DFT results

crystal & case & method & remark & proportion of sites with a stable charge of +1 [%] \\
\hline
interstitial H in a non-crystalline In-Si-Zn mixed oxide (In:Si:Zn = 3:1:2 by moles of metal) & electron chemical potential at the CBM, 18 sampled sites that can bind excess electrons & hybrid DFT (HSE06) & a learned potential made the glass; not checked against measurements & 100 \\